Simulation summary

Compound; Symmetry; System; Method; Remark; Result
monoclinic gallium sesquioxide; -; lead replacing gallium, charge 0, spin 1/2, on the Ga site with 6 O at a mean 2.00 Å, about Cs symmetry, nucleus: Ga with 6 O at 1.92 to 2.10 Å, 5.49 Å from the atom with the most spin, mean of 2 alike; HSE06; "this charge is never the stable one; the isotropic part lacks core polarization"; "principal value of A(⁶⁹Ga) closest to zero 13.9 MHz; intermediate-magnitude principal value of the ⁶⁹Ga hyperfine tensor 14.0 MHz; largest-magnitude principal value of the ⁶⁹Ga hyperfine tensor 14.5 MHz"
disilicon dinitride oxide; Cmc2_1, #36; bismuth replacing silicon, charge 0, spin 1/2, about C1 symmetry, nucleus: O with 1 Si at 1.63 Å and 1 Bi at 2.10 Å, with the most spin; r2SCAN on HSE06 geometries; in a test radical the isotropic part was over 25% off the all-electron value; "isotropic ¹⁷O HFCC -97.6 MHz; ¹⁷O dipolar hyperfine coupling T (A∥ = a_iso + 2T) -50.5 MHz"
V_Ge near the interface of HfO2-capped SiO2 on Si0.5Ge0.5(001) strained to Si; -; 1.7 Å into the Si0.5Ge0.5 from interface 1, the upper (001) face of Si0.5Ge0.5 against SiO2, at a site bonded to 4 Si; r2SCAN; "one site in one model; shallow levels aren't counted; includes a wider rearrangement of the stack"; "energetically favoured charge state with E_F at the top of the Si0.5Ge0.5 valence band 0.00 e; charge state with the lowest formation energy for E_F at the CBM of Si0.5Ge0.5 -1 e"
individual cobalt atom adsorbed on Cu(100) with 1/4 ML of cobalt embedded in the first atomic layer; -; -; r2SCAN+rVV10; "this method missed its lab check on metal adatoms; the added element's arrangement is assumed"; ΔE_ads from the free atom (negative = exothermic) -3.556 eV
the reaction Ni(EtCp)2* → Ni(EtCp)* + (EtCp)* on Al/Ni-terminated NiAl(110) precovered with 12.2 Al per nm²; -; 1.64 nm² cell; harmonic transition-state theory on r2SCAN+rVV10//rev-vdW-DF2; "the same calculation in rev-vdW-DF2 missed its lab check on clean surfaces' barriers; DFT didn't follow the whole path; may be too fast, as any rise to the separated fragments isn't counted"; "base-10 logarithm of the forward reaction rate constant in s⁻¹ at 200 °C 6.3; base-10 logarithm of the forward reaction rate constant in s⁻¹ at 300 °C 7.4; base-10 logarithm of the forward reaction rate constant in s⁻¹ at 400 °C 8.3; log10 of the reactive sticking coefficient at 300 °C -0.9"
surface reaction Si3H8(ad) → SiH3SiH2SiH2(ad) + H(ad) on the Si termination of C54-TiSi2(111) in the presence of 8.8 preadsorbed Br atoms per nm²; -; 1.36 nm² cell; r2SCAN+rVV10//rev-vdW-DF2; "the same calculation in rev-vdW-DF2 missed its lab check on clean surfaces' barriers; the surface itself rearranges; the layer rearranges into a lower form than its reference; it may split as it lands; the layer has a lower arrangement that the search missed; counts from the reactant's rearranged layer; the top may be too high, as its layer is in a higher form than the reactant's; the search may have missed a lower arrangement of the layer; may include a further rebuilding of the surface; the layer is metastable"; barrier height from the adsorbed reactant to the transition state 2.37 eV
reaction Ni(CH3CH(CH2)NC(CH3)NCH(CH3)CH3)* → Ni* + CH3CH(CH2)NC(CH3)NCH(CH3)CH3* on Ni/Si-terminated NiSi(010) (axes b < a < c); -; -; harmonic transition-state theory on r2SCAN+rVV10//rev-vdW-DF2; "the same calculation in rev-vdW-DF2 missed its lab check on barriers; the barrier may be too low, as DFT didn't follow the whole path"; "base-10 logarithm of the forward reaction rate constant in s⁻¹ at 200 °C -1.6; base-10 logarithm of the forward reaction rate constant in s⁻¹ at 300 °C 0.9; base-10 logarithm of the forward reaction rate constant in s⁻¹ at 400 °C 2.6; log10(k_rev/s⁻¹) at 300 °C, per site at unit coverages 1.1"
amorphous multicomponent oxide with In, Ga and Zn cations in a mole ratio of 10:1:1; -; "H atom (neighbours Zn at 1.65 Å (which has 3 O), In at 1.99 Å (5 O); nearest O at 2.65 and 2.68 Å) at an O vacancy holding one H (charge -1; as H on metal; the missing O was bonded to 3 In and 1 Zn; nearest metals In at 2.1 Å, In at 2.1 Å, Zn at 2.2 Å, In at 2.6 Å and Zn at 3.7 Å)"; r2SCAN; "such values missed their lab check, which had only other elements; a learned potential made the glass; it may ionize in a larger cell; metals trap two of the electrons, and in HSE06 such forms are almost never as stable as charge +1"; "²H quadrupole coupling C_Q (eQV_zz/h) 0.058 MHz; electric field gradient asymmetry parameter 0.40"
hafnium(IV) carbide; Fm-3m, #225; nickel diffusion via vacancies, on Hf's site, paired with a vacancy of Hf; RPBE on r2SCAN geometries; not checked against measurements; impurity–vacancy binding energy (positive if attractive) 2.33 eV
cobalt metal; P6_3/mmc, #194; F–vacancy complex, ferromagnetic; RPBE; not checked against measurements; "log10 of the vacancy concentration per host atom required to trap 50% of the F at 100 °C -37.7; log10 of the vacancy concentration per host atom required to trap 50% of the F at 400 °C -21.4; log10 of the vacancy concentration per host atom required to trap 50% of the F at 800 °C -13.8"
W(100) without adsorbates; -; one impact of a neutral 15 eV He atom, incident along the normal, on a line that passes 1.86 Å from W at the top and 1.91 Å from W at the top, slab at 0 K; RPBE on r2SCAN geometries; "not checked against measurements; a longer run might end differently; one trajectory, not a mean; too near zero to tell its sign"; lasting ΔE: relaxed slab with He and whatever it lost, at rest, minus pristine slab and free He 0.01 eV
a-Hf0.5Zr0.5O2 on a-SiO2; -; "Hf atom (bonded to 6 O at 1.99 to 2.15 Å; 3.7 Å from the defect's centre; 3.3 Å into the amorphous Hf0.5Zr0.5O2 from the interface) at interstitial H (charge +1; 4.6 Å into the amorphous Hf0.5Zr0.5O2 from the interface) in a stack"; HSE06; one small model of the interface; q_IAO(Hf) in the ground state 1.52 e
bare (100) face of MgO; -; "surface Mg atom (bonded to 5 O, and to O of the adsorbate; level with the adsorbate-free surface's top heavy atom; one of 3 alike) beside intact adsorbed Mo(CO)6, coverage 0.71 per nm²"; r2SCAN ΔSCF on r2SCAN+rVV10 geometries; "its lab check passed, but had no case like this; a bond of the surface opens"; "E_B(Mg 2p3/2) − E_B(substrate Mg 2p3/2) 0.66 eV; initial-state contribution to the Mg 2p3/2 core-level shift relative to the substrate peak 0.48 eV; screening component of the substrate-referenced magnesium 2p3/2 binding-energy shift 0.18 eV"
the gas-phase ligand exchange SiF(CH3)3 + Al(CH3)3 → Si(CH3)4 + Al(CH3)2F; -; -; PBE0-D3(BJ)//ωB97X-D3(BJ); not checked against measurements; enthalpy of reaction at 298 K -45.0 kJ mol⁻¹
amorphous indium-gallium oxide (1:2 In:Ga); -; "Ga atom (bonded to 4 O; 3.32 Å from the defect) at interstitial H (charge -1; as H on metal; nearest metals Ga at 1.5 Å, Ga at 2.5 Å, Ga at 3.0 Å, Ga at 3.1 Å and Ga at 3.3 Å)"; r2SCAN; "such values missed their lab check; a learned potential made the glass; usually not the lowest form at this charge"; "⁷¹Ga QCC (C_Q) 20.8 MHz; electric field gradient asymmetry parameter 0.65"
transition-state structure for B diffusing into CoAl(110) (Al/Co termination); -; 1.5 B atoms/nm², between its most stable site up to 2.15 Å deep and that 2.15 to 4.3 Å deep; rev-vdW-DF2; -; "vibrational wavenumber of B in the frozen host (lower of two modes normal to the path) 658 cm⁻¹; B local vibrational mode (LVM) frequency, higher of two normal to the migration path, host frozen 771 cm⁻¹"
copper monoiodide; F-43m, #216; in shear on (111) along [1-10], other stresses relaxed; PBEsol; -; "shear stress (true) at 42% applied shear strain 2.76 GPa; shear stress (true) at 45.5% applied shear strain 2.67 GPa"
gas-phase protolysis SiH(N(CH3)2)3 + CH3OH → SiH(N(CH3)2)2(OCH3) + HN(CH3)2; -; -; r2SCAN-D4//ωB97X-D3(BJ); -; enthalpy of reaction at 298 K -49.3 kJ mol⁻¹
AlN(0001), with three F for every four top Al atoms; -; "surface Al atom (bonded to F and 3 N; 1.7 Å below the adsorbate-free surface's top heavy atom; one of 3 alike) beside intact adsorbed SiMe3Cl, coverage 1.00 per nm²"; PBEsol ΔSCF on r2SCAN+rVV10 geometries; "its lab check passed, but had no case like this; the slab has an unscreened polarization field; the slab's own field lowers the top's lines by roughly 0.55 eV against the substrate's; its calibration, in a metal, may not carry over; at best metastable, as a reacted form is lower; a bond of the surface opens"; Al 2p3/2 binding energy (referenced to the vacuum level of the adsorbate-free surface, calibrated to one measured line) 79.56 eV
h-BN-like bulk Al0.67Sc0.33N (layers kept flat) with 4.17% cation-site Si and 4.17% anion-site C substitution; -; stress-free, one quasi-random Al30Sc16Si2C2N46 cell; PBEsol; not checked against measurements; "a-axis lattice parameter 3.425 Å; unit-cell dimension along the c axis 4.298 Å"
tungsten(IV) sulfide; -; primary knock-on sulfur atom, 2H polytype, bonded to 3 W, 150-atom cell at 0 K, at r2SCAN+rVV10's lattice, kicked along [-0.11 -0.89 1 -0.55], 104° from pointing at a bonded neighbour, on a line that passes 1.1 Å from the S atom 4.7 Å ahead, one trajectory after a recoil of 15.7 eV; r2SCAN molecular dynamics; -; "E_kin of the PKA at 40.21 fs 3.77 eV; E_kin of the PKA at 58.05 fs 1.55 eV; E_kin of the PKA at 88.18 fs 1.61 eV; E_kin of the PKA at 131.73 fs 1.35 eV; E_kin of the PKA at 201.05 fs 0.24 eV; E_kin of the PKA at 294.48 fs 0.76 eV"
low quartz (silicon(IV) oxide); -; germanium replacing silicon complexed with boron replacing silicon, net spin 1 μB at charge 0 and 0 μB at charge -1; r2SCAN; "from an extrapolated curve; such barriers missed their lab check, and real ones can be far lower"; hole capture barrier E_b (classical, CCD, initial charge state q = -1) 0.11 eV
elementary step Ni(CH2CHCH2)2* + * → Ni(CH2CHCH2)(CH2CHCH)* + H* on Ni2Al3(10-11) with Al termination; -; -; rev-vdW-DF2; this method puts whole depositions too far uphill; ΔE_r (each adsorbed species calculated separately) -0.69 eV
equilibrium in water between reactants [WO2(C2H3O2)(OH)2(H2O)]⁻ + C2H4O2 and products [WO2(C2H3O2)2(OH)(H2O)]⁻ + H2O; -; ligand, in any protonation state: acetate; PBE0-D3(BJ)/SMD//B3LYP-D4 with 12 explicit outer waters; not checked against measurements, and ωB97M-V/SMD's mean absolute error on binding constants is 2.5 log units; log K_eq at 25 °C 0.7